* monoclinic SrCa₄CdSe₆ [C2/m, no. 12]: HSE (remark: without LO-TO splitting) top optical phonon 233 cm⁻¹
* monoclinic Hf₄ZrTiN₄ [P2/m, no. 10]: GGA-PBEsol bulk modulus 210 GPa